Computed values

crystal  symmetry  functional  result
RhMgBa$_2$  R3m  DFT-PBEsol  elastic stiffness constant C$_{44}$ 3.09 GPa; unscreened plasma energy averaged over polarisation directions 2.907 eV; intraband plasma frequency ω$_p$ (E ∥ ab) 2.955 eV; c-axis Drude plasma frequency 2.809 eV; ρ × λ (directional average) 20.52 10⁻¹⁶ Ω m²; resistivity–mean free path product in the basal plane 19.89 10⁻¹⁶ Ω m²
Sc3IrIn2Al3  P-62m  PET-OMAD-S (machine-learned potential)  elastic stiffness constant C$_{44}$ 71.60 GPa; Poisson's ratio (Voigt–Reuss–Hill average) 0.258; v$_L$ (polycrystal) 4.934 km s⁻¹; polycrystalline transverse sound velocity 2.820 km s⁻¹; Debye temperature Θ$_D$ from the average sound velocity 349.0 K
BiGeTe2  R-3m  MACE-MPA-0 (machine-learned potential)  elastic stiffness constant C$_{44}$ 38.67 GPa; Poisson's ratio (Voigt–Reuss–Hill average) 0.312; v$_L$ (polycrystal) 3.075 km s⁻¹; polycrystalline transverse sound velocity 1.608 km s⁻¹; Debye temperature Θ$_D$ from the average sound velocity 171.4 K
IrMoWTi  F-43m  DFT-PBEsol  elastic stiffness constant C$_{44}$ 121.9 GPa; unscreened plasma energy averaged over polarisation directions 4.366 eV; ρ × λ (directional average) 10.70 10⁻¹⁶ Ω m²; Poisson's ratio (Voigt–Reuss–Hill average) 0.308; v$_L$ (polycrystal) 5.526 km s⁻¹; polycrystalline transverse sound velocity 2.909 km s⁻¹